Relaxed structures from a DFT study of an O vacancy near the interface of HfO2 on Ge(001)

They can include metastable forms and reference structures, such as a clean host or a free molecule. Learned potentials proposed many of the starting structures, and made any amorphous part.

A periodic cell (Ge88H4Hf37O85, charge +1, net moment 1 μB), relaxed in r2SCAN:
214
Lattice="11.3521 0 0 0 11.3521 0 -0.0988 -0.4446 27.7928" pbc="T T T"
Ge 3.37 4.913 0.435
Ge 11.1 8.864 0.41
Ge 8.22 5.581 0.498
Ge 5.921 7.99 0.473
Ge 8.787 0.045 0.646
Ge 0.327 2.536 0.626
Ge 5.217 3.208 0.587
Ge 2.756 0.065 0.673
Ge 9.866 7.099 1.652
Ge 7.13 9.835 1.698
Ge 4.191 6.875 1.794
Ge 1.561 4.182 1.919
Ge 4.297 1.417 1.957
Ge 6.989 4.129 1.996
Ge 1.322 9.922 1.963
Ge 10.081 1.409 2.13
Ge 11.327 5.651 3.121
Ge 2.802 8.399 3.213
Ge 8.512 8.445 3.231
Ge 5.718 11.234 3.211
Ge 2.827 2.719 3.429
Ge 8.514 2.796 3.386
Ge 5.627 5.613 3.382
Ge 0.033 11.265 3.528
Ge 7.109 1.28 4.715
Ge 9.969 4.273 4.708
Ge 1.382 6.994 4.657
Ge 7.082 7.063 4.72
Ge 4.261 9.837 4.65
Ge 4.247 4.16 4.796
Ge 9.886 9.806 4.774
Ge 1.445 1.349 4.888
Ge 5.69 2.711 6.142
Ge 2.789 5.591 6.128
Ge 8.499 5.637 6.136
Ge -0.018 8.379 6.133
Ge 5.652 8.447 6.14
Ge 11.324 2.796 6.185
Ge 2.875 11.224 6.182
Ge 8.49 11.246 6.175
Ge 7.098 4.164 7.543
Ge 4.211 7.008 7.545
Ge 4.289 1.313 7.599
Ge 9.904 1.337 7.581
Ge 1.414 4.196 7.603
Ge 9.916 7.009 7.605
Ge 1.401 9.801 7.552
Ge 7.08 9.84 7.595
Ge 5.622 5.555 8.94
Ge 5.688 -0.105 9.025
Ge 11.317 -0.136 8.953
Ge 2.846 2.749 8.988
Ge 8.5 2.769 8.993
Ge -0.023 5.585 9.018
Ge 2.781 8.383 8.989
Ge 8.511 8.444 9.026
Ge 1.387 1.297 10.329
Ge 7.053 6.972 10.345
Ge 7.108 1.341 10.424
Ge 9.946 4.148 10.439
Ge 4.217 9.805 10.366
Ge 4.241 4.182 10.455
Ge 1.349 7.013 10.469
Ge 9.944 9.857 10.494
Ge 2.79 -0.113 11.733
Ge 0.009 2.655 11.817
Ge 5.684 2.733 11.845
Ge 8.507 5.621 11.782
Ge 5.601 8.347 11.754
Ge 8.558 -0.006 11.881
Ge 2.716 5.541 11.862
Ge -0.023 8.423 11.972
Ge 7.025 9.874 13.064
Ge 4.152 1.322 13.16
Ge 7.279 4.042 13.21
Ge 4.157 6.945 13.234
Ge 1.305 4.12 13.301
Ge 1.476 9.89 13.312
Ge 10.02 1.32 13.424
Ge 9.884 6.963 13.371
Ge 5.854 5.607 14.317
Ge 5.476 -0.23 14.436
Ge 8.154 8.322 14.535
Ge 2.613 2.516 14.647
Ge 10.814 5.066 14.562
Ge 3.145 8.697 14.64
Ge 9.141 3.245 14.696
O 6.718 7.192 14.737
Ge 0.261 0.045 14.852
O 4.362 9.947 15.27
O 1.48 1.299 15.522
H 6.279 0.437 15.574
H 11.28 5.35 15.976
O 3.478 2.836 16.13
O 5.776 5.196 16.057
O 2.532 8.459 16.262
O 7.945 8.787 16.259
O 10.895 10.736 16.288
O 2.941 5.633 16.377
O 8.801 2.967 16.455
O 8.405 5.906 16.703
Hf 6.525 7.101 16.872
O -0.058 7.887 17.055
O 4.27 0.512 17.306
O 4.892 8.017 17.273
O 7.987 0.5 17.45
O 5.74 3.016 17.493
Hf 7.463 4.178 17.477
Hf 3.96 4.415 17.529
Hf 1.782 6.895 17.459
Hf 3.957 9.78 17.547
Hf 2.387 1.323 17.618
O 2.028 10.652 17.602
Hf 6.127 1.091 17.934
O 0.212 5.65 18.01
Hf 0.183 9.707 18.008
O 2.202 3.325 18.13
Hf 8.12 9.818 18.106
Hf 9.77 6.742 18.235
O 6.063 10.253 18.222
Hf 9.645 1.587 18.397
O 5.806 5.592 18.413
O 0.456 1.271 18.54
O 7.587 7.681 18.539
O 9.825 10.923 18.688
O 2.783 5.675 18.92
O 1.8 8.337 18.927
O 9.806 8.654 18.879
O 7.962 2.714 18.992
O 10.411 3.475 19.02
O 8.302 5.227 19.002
Hf 0.875 4.23 19.276
O 3.937 9.883 19.575
O 2.861 1.138 19.722
O 5.711 0.964 19.851
O 4.212 3.751 19.941
Hf 6.772 6.413 19.958
O 0.414 10.241 20.1
O 7.766 10.212 20.107
O 10.154 6.244 20.242
Hf 0.989 0.873 20.546
O 9.86 1.318 20.498
Hf 8.961 3.931 20.47
O 5.988 8.161 20.539
Hf 5.743 10.234 20.539
Hf 2.426 9.089 20.74
Hf 9.605 10.482 20.834
Hf 4.378 2.047 20.897
O 1.231 2.865 20.892
Hf 3.38 5.431 20.87
O 1.172 5.444 21.01
O 3.343 7.365 21.321
O 7.801 5.365 21.375
O 5.331 5.778 21.513
O 10.392 3.638 21.937
Hf 10.934 6.934 21.92
O 9.625 8.71 21.929
O 2.063 10.855 21.905
O 7.906 2.956 22.037
O 4.204 9.559 22.038
O 5.442 0.333 22.229
O 0.949 8.409 22.152
O 8.386 0.084 22.398
O 11.063 0.284 22.364
Hf 5.168 7.769 22.418
O 3.17 1.729 22.526
O 5.258 3.105 22.54
Hf 0.922 4.01 22.564
O 2.957 4.482 22.627
Hf 9.452 1.803 22.696
Hf 6.675 4.497 22.823
O 6.773 9.231 22.767
Hf 3.681 -0.137 23.279
O 9.546 6.514 23.327
O 6.789 6.752 23.367
Hf 0.652 10.048 23.356
O 0.618 5.791 23.526
Hf 8.405 8.273 23.654
Hf 6.788 -0.202 23.77
Hf 3.801 3.22 23.962
O 4.58 7.491 24.326
O 2.447 9.842 24.262
O 1.49 3.293 24.422
O 9.642 3.442 24.399
O 10.444 9.191 24.394
O 9.534 1.029 24.615
O 4.97 4.749 24.631
O 5.017 10.439 24.64
O 6.979 1.623 24.705
O 7.447 4.623 24.711
O 8.06 9.958 24.916
O 3.284 1.445 25.037
Hf 9.391 5.425 25.042
O 0.47 -0.005 25.098
Hf 6.129 6.348 25.28
Hf 1.437 5.733 25.413
O 8.172 7.082 25.439
Hf 3.68 8.868 25.582
Hf 9.813 10.679 25.594
Hf 1.379 1.631 25.669
Hf 8.472 2.428 25.701
O 2.248 7.436 25.82
O 11.031 5.765 26.171
O 2.612 4.499 26.571
O 5.288 7.884 26.618
O 11.108 2.407 26.75
O 8.704 4.186 26.914
H 0.326 8.086 26.884
O 8.593 0.638 26.974
H 5.601 2.321 26.985
O 3.31 10.02 27.175
O 6.727 6.081 27.538
O 9.936 9.847 27.564
O 1.626 0.982 27.694

A periodic cell (Ge88H4Hf37O85), relaxed in r2SCAN:
214
Lattice="11.3521 0 0 0 11.3521 0 -0.0988 -0.4446 27.7928" pbc="T T T"
Ge 3.423 4.927 0.41
Ge 11.104 8.914 0.395
Ge 8.241 5.607 0.497
Ge 5.951 8.009 0.468
Ge 8.798 0.112 0.64
Ge 0.384 2.569 0.631
Ge 5.266 3.231 0.575
Ge 2.792 0.076 0.681
Ge 9.888 7.14 1.635
Ge 7.161 9.867 1.689
Ge 4.216 6.895 1.786
Ge 1.624 4.216 1.914
Ge 4.334 1.443 1.952
Ge 7.023 4.15 2.002
Ge 1.342 9.939 1.959
Ge 10.116 1.455 2.129
Ge -0.012 5.657 3.087
Ge 2.816 8.408 3.209
Ge 8.529 8.464 3.221
Ge 5.74 11.249 3.205
Ge 2.856 2.734 3.424
Ge 8.547 2.823 3.401
Ge 5.645 5.63 3.38
Ge 0.049 11.285 3.521
Ge 1.39 6.997 4.644
Ge 4.279 9.853 4.641
Ge 7.135 1.296 4.714
Ge 10.008 4.306 4.717
Ge 7.101 7.081 4.717
Ge 4.269 4.173 4.799
Ge 9.903 9.822 4.771
Ge 1.464 1.367 4.885
Ge 5.709 2.717 6.142
Ge 2.795 5.599 6.123
Ge 8.505 5.642 6.132
Ge -0.011 8.38 6.125
Ge 5.658 8.453 6.133
Ge 8.503 -0.097 6.177
Ge -0.018 2.8 6.185
Ge 2.883 11.226 6.174
Ge 7.111 4.17 7.548
Ge 4.22 7.012 7.543
Ge 1.408 9.805 7.547
Ge 4.297 1.317 7.594
Ge 9.92 1.342 7.588
Ge 1.423 4.199 7.605
Ge 9.918 7.014 7.605
Ge 7.088 9.842 7.594
Ge 5.614 5.544 8.937
Ge 5.69 -0.107 9.023
Ge 2.847 2.744 8.985
Ge 8.503 2.764 8.995
Ge -0.025 5.582 9.019
Ge 2.778 8.378 8.982
Ge 8.508 8.438 9.029
Ge 11.312 11.2 8.951
Ge 1.382 1.291 10.325
Ge 7.05 6.959 10.347
Ge 7.109 1.338 10.429
Ge 9.944 4.144 10.447
Ge 4.214 9.8 10.362
Ge 4.241 4.176 10.462
Ge 1.348 7.01 10.47
Ge 9.945 9.851 10.501
Ge 2.78 -0.124 11.728
Ge 5.587 8.33 11.749
Ge 0 2.642 11.821
Ge 8.497 5.605 11.797
Ge 8.545 -0.024 11.881
Ge 5.676 2.719 11.852
Ge 2.699 5.522 11.856
Ge -0.037 8.403 11.974
Ge 7.013 9.855 13.063
Ge 4.143 1.305 13.165
Ge 7.271 4.019 13.233
Ge 4.141 6.926 13.228
Ge 1.296 4.109 13.309
Ge 1.465 9.876 13.306
Ge 10.001 1.306 13.427
Ge 9.882 6.947 13.389
Ge 5.831 5.586 14.321
Ge 5.455 11.092 14.435
Ge 8.135 8.3 14.535
Ge 2.597 2.495 14.646
Ge 10.801 5.043 14.568
Ge 3.123 8.674 14.635
Ge 9.135 3.22 14.734
O 6.694 7.174 14.749
Ge 0.243 0.026 14.845
O 4.349 9.913 15.281
O 1.462 1.279 15.531
H 6.256 0.409 15.576
H 11.279 5.339 15.977
O 3.459 2.82 16.137
O 5.748 5.185 16.07
O 2.511 8.444 16.266
O 7.923 8.772 16.264
O 10.88 10.716 16.286
O 2.92 5.618 16.383
O 8.82 2.941 16.513
O 8.384 5.888 16.712
Hf 6.505 7.086 16.877
O 11.271 7.878 17.068
O 4.24 0.487 17.293
O 4.865 7.986 17.299
O 7.962 0.492 17.451
O 5.735 2.998 17.493
Hf 7.456 4.164 17.494
Hf 3.947 4.403 17.527
Hf 1.766 6.883 17.463
Hf 3.927 9.754 17.541
Hf 2.363 1.314 17.609
O 2.006 10.638 17.609
Hf 6.092 1.064 17.909
O 0.196 5.646 18.027
Hf 0.164 9.702 18.008
O 2.186 3.316 18.132
Hf 8.102 9.81 18.1
Hf 9.755 6.74 18.245
O 6.043 10.231 18.215
Hf 9.625 1.592 18.388
O 5.8 5.572 18.426
O 0.438 1.266 18.535
O 7.576 7.671 18.542
O 9.806 10.922 18.678
O 2.771 5.667 18.922
O 1.789 8.326 18.933
O 9.789 8.653 18.896
O 7.959 2.716 19.022
O 10.406 3.469 19.034
O 8.296 5.226 19.012
Hf 0.869 4.223 19.285
O 3.92 9.875 19.573
O 2.846 1.132 19.716
O 5.693 0.952 19.831
O 4.2 3.746 19.929
Hf 6.763 6.406 19.965
O 0.396 10.236 20.102
O 7.75 10.206 20.103
O 10.142 6.242 20.253
Hf 0.972 0.868 20.543
O 9.871 1.302 20.501
Hf 8.959 3.936 20.48
O 5.979 8.155 20.542
Hf 5.726 10.224 20.53
Hf 2.417 9.082 20.743
Hf 9.593 10.468 20.824
Hf 4.367 2.041 20.881
O 1.228 2.858 20.9
Hf 3.376 5.428 20.868
O 1.167 5.442 21.014
O 3.336 7.36 21.326
O 7.791 5.362 21.386
O 5.324 5.774 21.517
O 10.394 3.636 21.937
Hf 10.932 6.931 21.926
O 9.619 8.702 21.929
O 2.058 10.851 21.902
O 7.91 2.951 22.047
O 4.199 9.549 22.04
O 5.44 0.322 22.214
O 0.944 8.41 22.163
O 8.386 0.074 22.389
O 11.067 0.285 22.372
Hf 5.168 7.761 22.426
O 3.172 1.725 22.518
O 5.256 3.099 22.516
Hf 0.922 4.007 22.573
O 2.957 4.477 22.621
Hf 9.461 1.795 22.682
Hf 6.667 4.488 22.836
O 6.772 9.216 22.776
Hf 3.679 -0.138 23.274
O 9.554 6.516 23.337
O 6.791 6.736 23.376
Hf 0.649 10.053 23.365
O 0.627 5.791 23.532
Hf 8.408 8.274 23.665
Hf 6.787 -0.201 23.76
Hf 3.806 3.211 23.952
O 4.577 7.481 24.33
O 2.443 9.86 24.274
O 1.511 3.281 24.414
O 9.665 3.458 24.403
O 10.429 9.21 24.393
O 9.491 1.054 24.603
O 4.999 4.741 24.592
O 5.018 10.433 24.629
O 6.931 1.633 24.679
O 7.463 4.588 24.729
O 8.049 9.967 24.921
O 3.305 1.44 25.025
O 0.448 0.016 25.093
Hf 9.412 5.424 25.059
Hf 6.135 6.344 25.29
Hf 1.456 5.752 25.416
O 8.173 7.077 25.439
Hf 3.698 8.881 25.585
Hf 9.797 10.713 25.589
Hf 1.396 1.628 25.673
Hf 8.416 2.474 25.665
O 2.253 7.459 25.817
O 11.051 5.782 26.176
O 2.667 4.528 26.538
O 5.306 7.893 26.609
O 11.187 2.46 26.753
O 8.728 4.201 26.914
H 0.331 8.139 26.868
O 8.591 0.701 26.959
H 5.658 2.345 26.974
O 3.343 10.026 27.18
O 6.732 6.08 27.524
O 9.949 9.914 27.551
O 1.656 0.976 27.687

A periodic cell (Ge88H4Hf37O85, charge +2), relaxed in r2SCAN:
214
Lattice="11.3521 0 0 0 11.3521 0 -0.0988 -0.4446 27.7928" pbc="T T T"
Ge 11.105 8.8 0.437
Ge 3.313 4.898 0.459
Ge 8.196 5.553 0.497
Ge 5.89 7.97 0.475
Ge 0.263 2.502 0.622
Ge 5.171 3.184 0.595
Ge 2.716 0.055 0.661
Ge 8.787 11.313 0.658
Ge 9.843 7.05 1.675
Ge 7.1 9.798 1.71
Ge 4.164 6.854 1.801
Ge 1.495 4.149 1.924
Ge 4.26 1.388 1.956
Ge 6.955 4.106 1.99
Ge 1.305 9.904 1.97
Ge 10.048 1.357 2.135
Ge 11.313 5.639 3.159
Ge 2.792 8.388 3.218
Ge 8.495 8.423 3.243
Ge 5.699 11.22 3.217
Ge 2.798 2.701 3.429
Ge 8.481 2.766 3.37
Ge 5.609 5.596 3.382
Ge 0.021 11.243 3.539
Ge 7.085 1.263 4.717
Ge 9.931 4.236 4.703
Ge 1.376 6.988 4.668
Ge 7.064 7.042 4.723
Ge 4.246 9.82 4.66
Ge 4.226 4.145 4.789
Ge 9.872 9.788 4.778
Ge 1.43 1.332 4.892
Ge 5.673 2.705 6.14
Ge 2.787 5.584 6.13
Ge 8.494 5.628 6.14
Ge 5.648 8.44 6.147
Ge 11.328 8.376 6.139
Ge 11.317 2.792 6.186
Ge 2.872 11.219 6.19
Ge 8.48 11.237 6.171
Ge 7.086 4.155 7.538
Ge 4.205 7.004 7.546
Ge 4.285 1.308 7.604
Ge 9.891 1.331 7.573
Ge 1.408 4.195 7.6
Ge 9.918 7.002 7.604
Ge 1.396 9.796 7.554
Ge 7.075 9.839 7.596
Ge 5.632 5.567 8.941
Ge -0.025 -0.12 8.952
Ge 5.69 -0.104 9.028
Ge 2.846 2.753 8.988
Ge 8.5 2.773 8.991
Ge -0.019 5.587 9.018
Ge 2.786 8.389 8.994
Ge 8.517 8.448 9.021
Ge 1.396 1.304 10.334
Ge 7.059 6.985 10.343
Ge 7.111 1.345 10.419
Ge 4.243 4.188 10.445
Ge 9.951 4.151 10.431
Ge 4.222 9.81 10.369
Ge 1.354 7.016 10.467
Ge 9.947 9.864 10.483
Ge 2.802 -0.102 11.737
Ge 0.021 2.667 11.811
Ge 5.691 2.746 11.835
Ge 8.519 5.636 11.764
Ge 5.616 8.362 11.758
Ge 8.573 0.01 11.88
Ge 2.736 5.558 11.865
Ge -0.007 8.442 11.968
Ge 7.04 9.891 13.061
Ge 4.164 1.339 13.155
Ge 7.286 4.065 13.182
Ge 4.177 6.962 13.239
Ge 1.317 4.13 13.291
Ge 1.489 9.904 13.317
Ge 10.041 1.333 13.419
Ge 9.888 6.979 13.352
Ge 5.878 5.627 14.311
Ge 5.5 -0.201 14.435
Ge 8.174 8.343 14.532
Ge 2.629 2.535 14.646
Ge 10.825 5.087 14.551
Ge 3.168 8.719 14.644
Ge 9.147 3.268 14.656
O 6.744 7.208 14.722
Ge 0.28 0.063 14.86
O 4.377 9.98 15.255
O 1.5 1.317 15.514
H 6.306 0.464 15.567
O 5.806 5.207 16.044
H 11.28 5.36 15.97
O 3.502 2.851 16.119
O 2.559 8.474 16.26
O 7.968 8.803 16.251
O 10.913 10.757 16.294
O 8.785 2.993 16.397
O 2.967 5.646 16.369
O 8.428 5.923 16.689
Hf 6.55 7.116 16.865
O -0.025 7.894 17.039
O 4.925 8.049 17.246
O 4.307 0.538 17.319
O 8.019 0.506 17.447
O 5.749 3.035 17.492
Hf 7.475 4.192 17.458
Hf 3.979 4.427 17.527
Hf 1.806 6.906 17.453
Hf 2.418 1.331 17.627
Hf 3.993 9.806 17.552
O 2.058 10.666 17.596
Hf 6.17 1.119 17.96
O 0.235 5.651 17.989
Hf 0.209 9.709 18.01
O 2.228 3.333 18.128
Hf 8.145 9.826 18.111
Hf 9.792 6.742 18.221
O 6.089 10.276 18.23
Hf 9.672 1.581 18.406
O 5.821 5.611 18.397
O 0.482 1.277 18.547
O 7.604 7.691 18.534
O 9.85 10.925 18.704
O 9.828 8.655 18.847
O 2.803 5.682 18.917
O 1.814 8.347 18.922
O 7.966 2.709 18.959
O 10.422 3.48 19.008
O 8.318 5.226 18.99
Hf 0.889 4.235 19.265
O 3.959 9.888 19.575
O 2.887 1.146 19.73
O 5.737 0.977 19.872
Hf 6.789 6.422 19.949
O 4.232 3.756 19.957
O 0.436 10.247 20.099
O 7.789 10.219 20.113
O 10.173 6.262 20.227
O 9.842 1.341 20.497
Hf 8.967 3.917 20.457
O 6.006 8.169 20.535
Hf 5.767 10.245 20.548
Hf 1.019 0.877 20.551
Hf 2.441 9.096 20.734
Hf 9.621 10.504 20.849
Hf 4.397 2.054 20.919
O 1.236 2.871 20.884
Hf 3.389 5.434 20.87
O 1.182 5.445 21
O 3.356 7.371 21.315
O 7.822 5.369 21.358
O 5.345 5.782 21.505
O 10.391 3.64 21.939
Hf 10.939 6.941 21.913
O 9.638 8.723 21.93
O 2.074 10.858 21.907
O 7.902 2.96 22.027
O 4.218 9.572 22.033
O 0.961 8.409 22.14
O 5.452 0.349 22.248
O 8.392 0.096 22.412
O 11.067 0.289 22.355
Hf 5.174 7.78 22.405
O 3.172 1.733 22.537
O 5.263 3.114 22.575
Hf 0.924 4.014 22.552
O 2.961 4.488 22.633
Hf 9.446 1.812 22.718
Hf 6.689 4.51 22.799
O 6.779 9.25 22.759
Hf 3.691 -0.137 23.284
O 9.542 6.513 23.316
Hf 0.663 10.044 23.345
O 6.788 6.772 23.351
O 0.616 5.794 23.516
Hf 8.403 8.273 23.642
Hf 6.795 -0.201 23.787
Hf 3.796 3.235 23.977
O 2.459 9.82 24.244
O 4.584 7.505 24.317
O 1.465 3.304 24.428
O 9.617 3.427 24.401
O 10.47 9.166 24.393
O 9.608 0.995 24.628
O 7.065 1.604 24.746
O 7.42 4.674 24.68
O 4.923 4.763 24.696
O 5.022 10.451 24.653
O 8.083 9.95 24.91
Hf 9.363 5.427 25.025
O 0.509 -0.035 25.11
O 3.261 1.456 25.054
Hf 6.119 6.354 25.266
Hf 1.416 5.712 25.407
O 8.17 7.092 25.437
Hf 3.662 8.852 25.577
Hf 9.842 10.633 25.602
Hf 1.362 1.633 25.664
Hf 8.57 2.365 25.758
O 2.246 7.409 25.824
O 11.009 5.746 26.159
O 2.545 4.461 26.606
O 5.27 7.879 26.627
O 11.01 2.345 26.748
O 8.676 4.172 26.908
H 0.336 8.007 26.92
O 8.612 0.555 26.995
H 5.548 2.308 26.99
O 3.269 10.016 27.165
O 6.722 6.082 27.552
O 9.931 9.76 27.583
O 1.591 0.993 27.701

A periodic cell (Ge88H4Hf37O85, charge +2), relaxed in HSE06:
214
Lattice="11.3521 0 0 0 11.3521 0 -0.0988 -0.4446 27.7928" pbc="T T T"
Ge 3.301 4.92 0.487
Ge 8.187 5.552 0.498
Ge 5.887 7.97 0.478
Ge 11.099 8.796 0.451
Ge 0.278 2.491 0.63
Ge 5.153 3.199 0.611
Ge 2.716 0.053 0.661
Ge 8.795 11.298 0.656
Ge 9.835 7.043 1.684
Ge 7.099 9.796 1.714
Ge 4.172 6.859 1.824
Ge 1.493 4.143 1.943
Ge 4.253 1.39 1.963
Ge 6.951 4.109 1.998
Ge 1.304 9.905 1.978
Ge 10.051 1.35 2.137
Ge 11.306 5.636 3.165
Ge 2.791 8.39 3.225
Ge 8.49 8.419 3.249
Ge 5.697 11.221 3.217
Ge 2.798 2.698 3.441
Ge 8.481 2.763 3.368
Ge 5.612 5.596 3.397
Ge 0.022 11.242 3.548
Ge 7.084 1.263 4.715
Ge 9.927 4.234 4.706
Ge 1.373 6.986 4.669
Ge 7.064 7.043 4.734
Ge 4.245 9.822 4.662
Ge 4.227 4.143 4.796
Ge 9.87 9.785 4.78
Ge 1.428 1.331 4.903
Ge 5.674 2.702 6.142
Ge 2.784 5.584 6.13
Ge 8.494 5.626 6.146
Ge 11.327 8.373 6.141
Ge 11.313 2.793 6.19
Ge 5.645 8.443 6.15
Ge 2.873 11.218 6.195
Ge 8.479 11.237 6.17
Ge 7.083 4.154 7.54
Ge 4.2 7.005 7.546
Ge 4.285 1.308 7.607
Ge 9.888 1.331 7.574
Ge 1.406 4.195 7.6
Ge 9.917 7.002 7.607
Ge 1.394 9.794 7.555
Ge 7.073 9.841 7.595
Ge -0.028 -0.121 8.949
Ge 5.628 5.566 8.937
Ge 5.689 -0.104 9.029
Ge 2.843 2.753 8.986
Ge 8.498 2.773 8.993
Ge -0.017 5.587 9.019
Ge 2.784 8.388 8.996
Ge 8.514 8.451 9.017
Ge 1.393 1.303 10.33
Ge 7.054 6.988 10.333
Ge 7.109 1.344 10.419
Ge 4.237 4.19 10.442
Ge 9.951 4.151 10.428
Ge 4.221 9.81 10.369
Ge 1.354 7.015 10.469
Ge 9.944 9.865 10.48
Ge 2.799 -0.103 11.733
Ge 8.519 5.644 11.749
Ge 0.017 2.665 11.808
Ge 5.684 2.747 11.825
Ge 5.614 8.36 11.755
Ge 8.573 0.011 11.88
Ge 2.736 5.557 11.869
Ge -0.01 8.444 11.961
Ge 7.037 9.89 13.056
Ge 4.159 1.342 13.15
Ge 7.281 4.072 13.154
Ge 4.178 6.964 13.241
Ge 1.314 4.124 13.289
Ge 9.883 6.984 13.341
Ge 1.483 9.903 13.311
Ge 10.037 1.336 13.417
Ge 5.889 5.633 14.305
Ge 5.489 -0.206 14.425
Ge 10.812 5.083 14.534
Ge 8.175 8.346 14.528
Ge 2.619 2.528 14.648
Ge 9.123 3.274 14.632
Ge 3.16 8.716 14.643
O 6.758 7.206 14.713
Ge 0.278 0.06 14.855
O 4.357 9.985 15.234
O 1.494 1.31 15.502
H 6.301 0.452 15.556
O 5.822 5.207 16.029
H 11.264 5.359 15.955
O 3.48 2.849 16.121
O 7.979 8.804 16.243
O 2.558 8.465 16.258
O 10.926 10.729 16.277
O 8.733 3.012 16.357
O 2.964 5.643 16.378
O 8.432 5.934 16.7
Hf 6.558 7.117 16.855
O -0.029 7.883 17.046
O 4.943 8.073 17.211
O 4.298 0.536 17.312
O 8.012 0.516 17.469
O 5.742 3.039 17.498
Hf 7.465 4.197 17.461
Hf 3.965 4.419 17.531
Hf 1.796 6.901 17.454
Hf 3.992 9.809 17.541
Hf 2.406 1.325 17.631
O 2.054 10.662 17.598
Hf 6.156 1.12 17.957
O 0.228 5.642 17.989
Hf 0.205 9.701 18.008
O 2.224 3.327 18.131
Hf 8.142 9.825 18.113
Hf 9.79 6.734 18.222
O 6.084 10.287 18.235
Hf 9.661 1.579 18.44
O 5.819 5.622 18.383
O 0.474 1.277 18.549
O 7.592 7.703 18.529
O 9.847 10.916 18.7
O 9.823 8.647 18.848
O 2.79 5.675 18.918
O 1.8 8.34 18.923
O 7.976 2.736 18.965
O 10.419 3.477 19.018
O 8.308 5.244 18.99
Hf 0.888 4.231 19.268
O 3.955 9.871 19.563
O 2.878 1.143 19.73
O 5.72 0.984 19.865
Hf 6.778 6.433 19.94
O 4.222 3.761 19.957
O 0.431 10.247 20.096
O 7.786 10.221 20.11
O 10.174 6.223 20.241
O 9.842 1.321 20.503
Hf 8.978 3.958 20.464
O 6.005 8.177 20.543
Hf 5.759 10.249 20.53
Hf 1.011 0.872 20.551
Hf 2.435 9.094 20.728
Hf 4.388 2.061 20.918
O 1.234 2.865 20.887
Hf 3.384 5.438 20.87
Hf 9.618 10.494 20.851
O 1.186 5.435 21.001
O 3.35 7.374 21.322
O 7.806 5.388 21.353
O 5.338 5.793 21.495
O 10.397 3.623 21.949
Hf 10.933 6.94 21.92
O 9.631 8.71 21.931
O 2.069 10.855 21.904
O 7.912 2.985 22.02
O 4.216 9.576 22.018
O 0.952 8.413 22.134
O 5.455 0.341 22.239
O 8.389 0.097 22.41
O 11.061 0.277 22.351
Hf 5.17 7.785 22.405
O 3.181 1.725 22.541
O 5.264 3.116 22.565
Hf 0.931 4.017 22.553
O 2.962 4.474 22.62
Hf 9.434 1.815 22.714
Hf 6.679 4.523 22.793
O 6.777 9.245 22.775
Hf 3.696 -0.148 23.27
O 9.543 6.513 23.328
O 6.773 6.77 23.349
Hf 0.663 10.044 23.345
O 0.625 5.797 23.509
Hf 8.4 8.268 23.648
Hf 6.796 -0.208 23.782
Hf 3.797 3.23 23.971
O 2.462 9.831 24.242
O 4.586 7.517 24.322
O 1.476 3.313 24.433
O 9.594 3.427 24.412
O 10.47 9.174 24.39
O 9.607 0.998 24.628
O 5.016 10.458 24.647
O 7.067 1.595 24.75
O 7.4 4.686 24.674
O 4.912 4.765 24.684
O 8.087 9.951 24.907
Hf 9.341 5.422 25.033
O 0.505 -0.029 25.106
O 3.26 1.479 25.067
Hf 6.107 6.355 25.262
Hf 1.406 5.735 25.413
O 8.15 7.093 25.432
Hf 3.66 8.86 25.58
Hf 9.842 10.634 25.599
Hf 1.361 1.635 25.665
Hf 8.564 2.352 25.761
O 2.229 7.436 25.811
O 10.993 5.763 26.144
O 2.533 4.531 26.645
O 5.254 7.868 26.637
O 11.032 2.35 26.764
O 8.659 4.172 26.908
H 0.345 7.987 26.946
O 8.619 0.543 27
H 5.526 2.32 27.006
O 3.277 10.016 27.175
O 6.726 6.093 27.566
O 9.93 9.747 27.583
O 1.589 0.981 27.703
